Simulation summary

| compound | system | theory | remark | Si 2p3/2 core-level shift with respect to gaseous SiH₃Cl (its Si bound to 3 H and Cl) [eV] | ΔE_IS(Si 2p3/2) vs. Si bonded to 3 H and Cl in gaseous SiH₃Cl [eV] | Si 2p3/2 CLS final-state contribution (ref. Si bonded to 3 H and Cl, gaseous SiH₃Cl) [eV] |
|---|---|---|---|---|---|---|
| amorphous HfO₂ with 6.7 OH groups/nm² | Si atom (bonded to 3 H and Cl, and to O of the surface) of intact adsorbed SiH3Cl, coverage 0.84 per nm² | r²SCAN ΔSCF on r²SCAN+rVV10 geometries | not checked against measurements; one small patch, and a learned potential made the glass; at best metastable, as a reacted form is lower | -2.35 | -0.56 | -1.79 |